DFT results

[PET-OMat-S (machine-learned potential)] Rb2SnPbAsBi (space group Pm): cell volume per atom = 39.6 Å3/atom
[r²SCAN] CrTi2HfN4 (space group R3m), pressure: 8 GPa: cell volume per atom = 9.6 Å3/atom
[GGA-PBEsol] ScTiCoZn (space group P4mm): cell volume per atom = 15.1 Å3/atom
[MACE-MPA-0 (machine-learned potential)] Ag2HgSiSeTe3 (space group Cm), ordered, space group Cm, 50% unlike pairs (remark: doubtful: it relaxed to a cell whose proportions differ from the given one's by over 8%): cell volume per atom = 31.7 Å3/atom